Calculations on TiW2 (I4/mmm) with SCAN yield a density of states within about 0.2 eV of the Fermi level of 0.945 states/eV per atom and a mean Fermi velocity of 4.213 10⁵ m/s.
Calculations on HfTaC2 (R-3m) with GGA-PBEsol yield a density of states within about 0.2 eV of the Fermi level of 0.276 states/eV per atom, a mean Fermi velocity of 7.491 10⁵ m/s, a Drude plasma energy (mean over directions) of 6.283 eV, a Drude plasma energy (in the basal plane) of 6.183 eV, a Drude plasma energy (along c) of 6.479 eV and a resistivity times mean free path, ρλ (mean over directions) of 10.05 10⁻¹⁶ Ω m².
With r²SCAN, we obtain for ZrRu3C (Pm-3m) a density of states within about 0.2 eV of the Fermi level of 0.288 states/eV per atom.
Calculations on H2TaNbSe6 (R3) with LDA yield a density of states within about 0.2 eV of the Fermi level of 0.304 states/eV per atom.
Calculations on Ir2CoSi6 (P-3m1) with rSCAN yield a density of states within about 0.2 eV of the Fermi level of 0.308 states/eV per atom.
Calculations on AlCuRuW (Pmmm) with WC yield a density of states within about 0.2 eV of the Fermi level of 0.476 states/eV per atom and a mean Fermi velocity of 5.070 10⁵ m/s.
Calculations on MoReTa2P4 (P3m1) with LDA yield a density of states within about 0.2 eV of the Fermi level of 0.421 states/eV per atom.
Calculations on ordered Mo0.5W0.5Co2 (F-43m) with r²SCAN yield a density of states within about 0.2 eV of the Fermi level of 1.002 states/eV per atom, a spin polarisation near the Fermi level of -9.81 % and a largest spin moment on one atom of 1.692 μB.